With r2SCAN+SOC, we obtain for Bi substituting for Nb (site 1 of 3) in Nb3V2CN4 in P3m1 (1 in 12) a substitution energy E_sub of 7.81 eV.
Calculations on the (101) surface of epsilon-Ti2N in P42/mnm (10.2 Å film) with DFT-r2SCAN yield a surface formation energy of 2.74 J m⁻².
With LDA (VWN), we obtain for the point defect Pd_Pt in PtIn6 in P4/mmm (1 in 4) a density of states N(E) averaged over approximately EF ± 0.4 eV of 0.477 states/eV per atom.
Calculations on a neutral Co-on-Ni antisite (site 3 of 3) in RuCo2Ni3Al6 in I4mm (24-atom cell) with DFT-r2SCAN yield an average outward displacement of the defect's nearest neighbors of -0.019 Å and a maximum displacement of a host atom from its unrelaxed position of 0.020 Å.
With rSCAN, we obtain for a neutral W vacancy in HfWCr4 in F-43m (24-atom cell) a density of states N(E) averaged over approximately EF ± 0.4 eV of 0.849 states/eV per atom.
With DFT (LDA), we obtain for the Nb8Rh(110) surface in I4/mmm (13.7 Å film) a work function φ of 4.36 eV.
Calculations on the neutral point defect Va_V (site 1 of 2) in HfNb3V2N6 in P3m1 (48-atom cell) with DFT-PBEsol yield a density of states N(E) averaged over approximately EF ± 0.4 eV of 0.382 states/eV per atom.
With DFT-PBEsol, we obtain for a (100) film of YbCu2Si2 (about 8 Å thick, with Ag for the outermost Cu) (remark: doubtful) a density of states N(E) averaged over approximately EF ± 0.2 eV of 1.203 states/eV per atom.